Calculated properties

At the HSE06@PBE level, the (100) o-hafnium oxide surface in Pca2$_1$ (slab thickness = 5.2 Å) shows an EA of 2.7 eV. Experimentally, HfO2 (phase not stated) has an electron affinity of 2.7 eV.
At the HSE06@PBE level, the (100) surface of ZrO2 in P42/nmc (3.6 Å film) shows an EA of 1.9 eV. In experiments on ZrO2 (phase not stated), the electron affinity is 2.07 eV.
At the PBE+D3(BJ) level, a 2D slab of In4TeSeS2 in No. 8 (2 monolayers) (remark: doubtful) shows an EA of 4.7 eV.
At the HSE06 level, a 2D sheet of VBr$_3$ (vanadium(III) bromide) (remark: doubtful: the cells may be in different spin or electronic states, so their differences needn't come from the stated change) shows an EA of 5.0 eV.
According to PBE, the (11$\bar{2}$0) h-magnesium oxide surface (slab thickness = 7.0 Å) has an EA of 2.2 eV. Experiment gives MgO (Fm-3m) an electron affinity of 1 eV.
At the PBEsol level, the (110) α-tin surface (d$_{slab}$ = 9.3 Å, hydrogen termination) shows an EA of 4.0 eV.
According to PBEsol, the (110) surface plane of KBiS$_2$ (potassium bismuth sulfide) in P4/mmm (slab thickness = 17.8 Å) has an EA of 4.2 eV.
At the WC level, the (11$\bar{2}$0) hexagonal gallium nitride surface (slab thickness = 4.8 Å) shows an EA of 4.2 eV. In the lab, GaN (P63mc) shows an electron affinity of 4.1 eV (n-type).
According to PBEsol, a neutral Te vacancy (site 2 of 3) in a sheet of Bi4SeTe5 (20-atom cell) (remark: doubtful) has an EA of 4.4 eV.
At the r2SCAN level, the (100) surface of Ga4AlP5 in Imm2 (5.8 Å film) shows an EA of 5.0 eV.
At the r²SCAN+D4 level, a 2D sheet of rhombohedral antimony selenide (3-layer stack) shows an EA of 4.9 eV. In the lab, Sb2Se3 (Pnma) shows an electron affinity of 4.15 eV.
At the r2SCAN level, the (10$\bar{1}$0) Hg$_3$Zn$_2$CdS$_3$Se$_3$ surface in P31m (slab thickness = 12.4 Å) shows an EA of 4.6 eV.